Crystal  Space group  Case  experiment  Functional  Remark  Result
triclinic K1 Sc17 Se25  P1  -  -  r2SCAN meta-GGA  -  heat of formation -1.93 eV per atom
Nd3SmPa4O16  P-4m2  -  -  HSE06 hybrid DFT  4f levels left out  theoretical bandgap energy 4.39 eV
rhombohedral K1 Li1 Mg1 Sb1 Se4 Tl1  R3m  (0001)-oriented surface  -  r2SCAN+rVV10  may be polar  surface energy γ 0.71 J/m2
triclinic Cs1 Ta8 Te12  P-1  -  -  r2SCAN+rVV10  -  net magnetic moment μ 0.00 μB per atom
monoclinic O5 Sb2 Si1  P21  (001)-oriented surface  -  r2SCAN meta-GGA  -  surface energy γ 0.04 J/m2
orthorhombic BiB3O6  -  -  BiB3O6 (C2): density 4.9 g/cm³  r2SCAN meta-GGA  -  D_calc 6.35 g/cm³; energy relative to the most stable decomposition products -18 meV atom⁻¹; cohesive energy 6.10 eV per atom
InAlO3  P63/mmc  -  -  r2SCAN meta-GGA  -  heat of formation -2.56 eV per atom
Tb4Y12As15Te  Im-3m  interstitial H  -  r2SCAN+rVV10  4f moments left out  binding energy for single-H insertion -0.82 eV; excess volume of the cell with one added H atom over the pristine cell 2.3 Å³; change in total magnetization of the cell upon insertion of one H atom 0.00 Bohr magnetons